Simulation summary

Compound; Space group; System; Theory; Remark; Result
rupture of the Si–N bond of Si(NHSiH₃)₃-NH₂ (a molecular model of silicon nitride) by a water molecule aided by the H₂PO₄⁻ anion under aqueous conditions; -; extra explicit waters: 3, etchant: 1 M, mechanism: associative; ωB97M-V/SMD//B3LYP-D4; "this method missed its lab check; in ωB97M-V/SMD it lies below a neighboring minimum, so is no barrier from that side"; Gibbs energy of the second transition state relative to the separated reactants (Si-N breaks, 25 °C) 6.3 kJ/mol
Cu; Fm-3m, cubic; B-N interstitial pair, 108-site supercell, B–N distance 2.87 Å, 2 shared host neighbors, B coordinated by 6 Cu and N by 6 Cu; r2SCAN; "not checked against measurements; the lone B has another site of nearly the same energy"; binding energy (positive if they attract) -0.238 eV
a-InGaZnO₄ cooled at a rate of 270 × 10¹² K/s; -; "O atom (neighbours Ga at 1.86 Å (which has 5 O), In at 2.16 Å (6 O), In at 2.22 Å (5 O); 2.62 Å from the defect) at interstitial H (charge -1; as H on metal; nearest metals Zn at 1.6 Å, In at 2.1 Å, Ga at 2.3 Å, Ga at 2.9 Å and Ga at 3.0 Å)"; r2SCAN; "such values missed their lab check; a learned potential made the glass; usually not the lowest form at this charge"; "quadrupole coupling C_Q of ¹⁷O 4.99 MHz; field-gradient asymmetry η 0.63"
Si–N bond cleavage in Si(NH₂)₃-N(CH₃)₂ (a cluster model of SiCN) by F⁻ in aqueous solution; -; extra explicit waters: 3, etchant: 1 M, mechanism: associative; B3LYP-D4/C-PCM; "this method missed its lab check; ωB97M-V's Si-N barriers are far below those from measured etch rates"; Gibbs energy rise at 25 °C (between the two points that set ωB97M-V's barrier) 79.4 kJ/mol
the reaction 3 Ir(acac)3(g) + 1/2 Si2Cl6(g) + 15 H2(g) → Ir3Si(s) + 9 CH3CHCH2(g) + 9 CH2CO(g) + 3 HCl(g) + 9 H2O(g); -; acac: acetylacetonate; optB88-vdW//rev-vdW-DF2; this method missed its lab check, putting depositions too far uphill; "electronic reaction energy 10.20 eV; reaction free energy with each gas at 1 bar (200 °C) -1.28 eV; reaction free energy with each gas at 1 bar (300 °C) -3.80 eV; reaction free energy with each gas at 1 bar (400 °C) -6.24 eV"
absorbed moisture (a single H2O, molecular or as two -OH groups) in amorphous indium-gallium-zinc oxide with a metal atom ratio of 2:1:3; -; at a site beside a void where it rests at charge 0 as two hydroxyls, with O bonded to Zn at 2.16 Å, In at 2.19 Å, Zn at 2.29 Å, and O bonded to Zn at 2.02 Å, Zn at 2.16 Å, In at 2.16 Å; DD-PBE0; "a learned potential made the glass; not checked against measurements, and a related check on crystals missed; one site in one model"; energy as two hydroxyls less that as the whole molecule -1.24 eV
standard-density a-SiO₂ network prepared by the bond-switch technique; -; one Kr atom; r2SCAN+rVV10; "not checked against measurements; the glass is a bond-switching model"; "solution energy at the lowest site (from the free gas, negative if bound, median over 5 cells) -0.29 eV; solution energy at the lowest site with zero-point energy (from the free gas, negative if bound, median over 5 cells) -0.28 eV"
HNMe2 adsorbed on β-Si3N4(0001) with 6.0 OH and 6.0 NH per nm²; -; coverage 0.67 per nm², intact; rev-vdW-DF2//r2SCAN+rVV10; "not checked against measurements; the surface is metastable, as it has a lower form"; adsorption energy (negative if bound) -0.84 eV
amorphous oxide with a metal composition of In:Ga:Zn = 5:1:6; -; "In atom (neighbours O at 2.03, 2.07, 2.09 and 2.10 Å; nearest metal Zn at 3.23 Å; 2.64 Å from the defect) at interstitial H (charge +1; as a hydroxyl; nearest metals Zn at 2.5 Å, Zn at 2.6 Å, In at 2.6 Å, In at 2.6 Å and In at 2.8 Å)"; r2SCAN; "not checked against measurements; a learned potential made the glass; without the cell's charged background, about 0.2 eV higher per unit of positive charge; with the core hole its sign may differ"; "initial-state In 1s binding-energy shift (relative to its element's mean in the defect-free film) 0.78 eV; initial-state In 1s binding-energy shift (relative to the same atom without the defect) 0.20 eV"
substitutional Ge_Zr defect at the (010) 180° domain wall of Pca2_1 ZrO₂; -; defect of charge 0 at (0, 0, 0) in paraelectric parent coordinates, one per 54 Å² of wall, tetragonal pattern unreversed, polar layers unshifted, oxygen staying within its cation tetrahedron as the wall advances; r2SCAN+rVV10; not checked against measurements; barrier for the same area of wall without the defect 0.096 eV
gaseous SnH2Cl⁻; -; singlet, anion of: chlorodihydridotin; ωB97X-D3(BJ); -; "harmonic wavenumber (mode 1 of 6 in ascending order) 265 cm-1; harmonic wavenumber (mode 2 of 6 in ascending order) 526 cm-1; harmonic wavenumber (mode 3 of 6 in ascending order) 566 cm-1; harmonic wavenumber (mode 4 of 6 in ascending order) 783 cm-1; harmonic wavenumber (mode 5 of 6 in ascending order) 1624 cm-1; harmonic wavenumber (mode 6 of 6 in ascending order) 1629 cm-1"
single W adatom on Au(1 ML, pseudomorphic)/Ru(0001); -; -; PBEsol; "the same calculation in r2SCAN+rVV10 missed its lab check on metal adatoms; the adatom is metastable, as it's lower once it enters or rearranges the surface; functionals disagree on its spin; the added element's arrangement is assumed"; adsorption energy from the free atom (negative if bound) -3.059 eV
gas-phase reaction Cd(NEtMe)2 → CdH(NEtMe) + MeN=CHMe; -; -; transition-state theory on r2SCAN-D4//PBE0-D3(BJ); not checked against measurements; "log10 of the high-pressure rate constant in s⁻¹ (200 °C) -4.6; log10 of the high-pressure rate constant in s⁻¹ (300 °C) -1.5; log10 of the high-pressure rate constant in s⁻¹ (400 °C) 0.7"
ZrSiO4; I41/amd; vacancy of Zr, charge +1, spin 1/2, about C1 symmetry, nucleus: Si with 4 O at 1.60 to 1.70 Å, 1.7 Å from the atom with the most spin; DD-PBE0 on HSE06 geometries; "the state is in doubt; the isotropic part lacks core polarization"; "isotropic ²⁹Si hyperfine coupling a 32.7 MHz; axial ²⁹Si hyperfine coupling b (A∥ = a + 2b) -1.04 MHz"
CH2N adsorbed on Si-terminated tetragonal WSi2(112); -; -; rev-vdW-DF2; -; "net Bader charge on the adsorbate -1.97 e; work function change on adsorption (one adsorbate per 1.24 nm²) -0.26 eV; highest harmonic wavenumber of the adsorbate 2980 cm-1"
Er-substituted polar orthorhombic HfO₂ with Er on 12.5% of cation sites and 3.12% of the O sites vacant to compensate it; -; 0 GPa, one Hf₂₈Er₄O₆₂ quasirandom supercell, spatially uniform +P to −P switching, tetragonal pathway; LDA; "the same calculation in r2SCAN+rVV10 missed its lab check; real films switch at far lower fields"; "intrinsic coercive field from the path's steepest slope (forward) 7.9 MV/cm; intrinsic coercive field from the path's steepest slope (backward) 5.6 MV/cm"